DFT results

crystal & space group & case & method & remark & result \\
\hline
AlRu$_3$Sc$_2$(100) surface & Cmmm & 4.3 Å film & hybrid DFT (HSE06) & doubtful: it includes the strain energy of another functional's geometry & specific surface energy 2.21 J m⁻² \\
HfScZn$_2$(110) surface & P4/mmm & 4.6 Å film & hybrid DFT (HSE06) & - & computed band gap E$_g$ 0.00 eV \\
Ba2TaRuO6 & Cmmm & F substituting for O (next to 2 Ru), 1 in 18 & DFT (r2SCAN) & - & substitutional energy -0.73 eV \\
Ag$_2$S$_5$Sr$_2$Zr & C2/m & neutral V$_{Ag}$ center, 30-atom cell, from the pure elements & PET-OMat-S (machine-learned potential) & - & defect formation enthalpy ΔH$_f$ 0.46 eV \\
SSiY$_2$(110) surface & I4$_1$/amd & 9.9 Å film & optB88-vdW & - & work function Φ 3.87 eV \\
In5N2PAs2 & Cm & - & hybrid DFT (HSE06) & - & average DOS within approximately ±0.4 eV of the Fermi level 0.020 states/eV per atom \\
ordered Hf$_{0.5}$Zr$_{0.5}$S$_2$ & C2/c & - & rev-vdW-DF2 & doubtful: it includes the strain energy of another functional's geometry & formation energy from the elements -1.74 eV atom⁻¹ \\
Z-phase CrNTa & - & - & DFT (PBEsol) & - & formation energy from the elements -0.91 eV atom⁻¹ \\
Ni5InTe & P4/mmm & neutral Te vacancy, 28-atom cell & DFT (r2SCAN) & - & average outward breathing displacement of the defect's nearest neighbours -0.110 Å; max. displacement of host atoms 0.110 Å \\
PdTi$_5$(110) surface & P4/mmm & 8.2 Å film & r2SCAN+rVV10 & - & work function Φ 3.95 eV \\
CuF$_3$Tl(100) surface & I4/mcm & 8.9 Å film & PBEsol+DMFT & - & maximum long-time d-shell magnetic moment in the paramagnetic phase 0.956 μ_B; maximum instantaneous local moment of a d shell 0.982 μ_B \\
In$_3$LaSc$_2$ & P4/mmm & Ti$_{Sc}$ center, 1 in 8 & DFT (r2SCAN) & - & substitutional energy 1.05 eV \\
Al$_7$Co$_5$Cu$_2$ & P4/mmm & Ir$_{Co}$ center (site 2 of 3), 20% Ir & DFT (PBEsol) & - & M$_{tot}$ per cell 0.076 μ_B; maximum spin magnetic moment on a single atom 0.210 μ_B \\
Al$_2$Li$_4$S$_3$Se$_5$Tl$_2$ & P1 & - & DFT (PBEsol) & - & mass per unit volume 4.321 g/cm3; average distance from each atom to its closest neighbor 2.385 Å; a-axis length 6.902 Å; cell parameter along the b axis 6.929 Å; lattice parameter c 8.250 Å; average distance between Se and its 4 nearest neighbours 2.529 Å \\
MgCdHgTe3 & Cm & (010) surface, 6.9 Å film & HSEsol & - & computed minimum direct energy gap 2.205 eV \\
HfRh6Al5 & C2/m & neutral Al vacancy (site 2 of 3), 36-atom cell & hybrid DFT (HSE06) & - & average DOS within approximately ±0.4 eV of the Fermi level 0.204 states/eV per atom \\
PtNi6Sn & P-6m2 & - & DFT (r2SCAN) & - & a-axis length 5.164 Å; lattice parameter c 4.228 Å \\
Ge$_2$Si$_6$TaTi$_3$ & C222 & neutral V$_{Ti}$ center (next to 4 Ge and 6 Si), 48-atom cell & DFT (r2SCAN) & - & average outward breathing displacement of the defect's nearest neighbours -0.044 Å; max. displacement of host atoms 0.117 Å \\
calcium iridate & Cmcm & - & GAM & - & spin polarisation in the vicinity of the Fermi level -27.18 % \\
Ni$_3$Sr$_2$ & P$\bar{3}$m1 & - & hybrid DFT (HSE06) & doubtful: it includes the strain energy of another functional's geometry & formation energy from the elements 0.01 eV atom⁻¹ \\
GaIn$_2$O$_6$Sc & Cm & neutral O$_{i}$ center, 30-atom cell & hybrid DFT (HSE06) & - & computed largest gap near E$_F$ 3.703 eV; computed energy of the lowest unoccupied state relative to the highest occupied state 3.703 eV \\
PtScZn & P31m & - & hybrid DFT (HSE06) & - & average DOS within approximately ±0.4 eV of the Fermi level 0.547 states/eV per atom \\
AlGaSc(100) surface & Pnma & 9.9 Å film & DFT (r2SCAN) & - & average distance from each atom to its closest neighbor 2.637 Å; separation of the film's two opposite outermost atomic planes 9.387 Å; shortest nearest-neighbor distance 2.495 Å \\
CaO2 & C2/c & (010) surface, 7.1 Å film & MACE-MPA-0 (machine-learned potential) & - & specific surface energy 1.41 J m⁻² \\
BCo$_6$Ge$_2$ & P$\bar{6}$2m & Zn$_{Ge}$ center, 1 in 6 & DFT (r2SCAN) & - & a-axis length 6.315 Å; lattice parameter c 2.803 Å; average bond length at the dopant site (11 nearest neighbors) 2.509 Å; lattice volume change on a per-atom basis 1.079 % \\
BaHfNbO$_6$Sr & F$\bar{4}$3m & F$_{O}$ center, 1 in 24 & hybrid DFT (HSE06) & doubtful: it includes the strain energy of another functional's geometry & substitutional energy 1.15 eV \\
AgAuGa$_2$Se$_4$ & I$\bar{4}$ & Cd$_{Ga}$ center (site 1 of 2), 1 in 10 & r2SCAN+rVV10 & - & substitutional energy 0.72 eV \\
AgCs$_2$NbS$_4$(010) surface & Fddd & 7.0 Å film & DFT (r2SCAN) & - & specific surface energy 0.20 J m⁻² \\
CdMgSeTe & Cc & - & DFT (PBEsol) & - & bulk modulus K 43 GPa \\
NiSi$_2$Zr$_2$ & C2/m & In$_{Si}$ center (4-fold site), 1 in 12 & DFT (r2SCAN) & - & substitutional energy 1.89 eV \\
ordered ZnS$_{0.25}$Se$_{0.75}$ & P$\bar{4}$3m & Sb$_{S}$ center, 1 in 4 & vdW-DF & doubtful: it includes the strain energy of another functional's geometry & substitutional energy 3.06 eV \\
Mo$_2$PtTi$_3$ & P4/mmm & - & DFT (r2SCAN) & - & a-axis length 3.167 Å; lattice parameter c 9.355 Å; mass per unit volume 9.387 g/cm3; average distance from each atom to its closest neighbor 2.712 Å; shortest nearest-neighbor distance 2.694 Å \\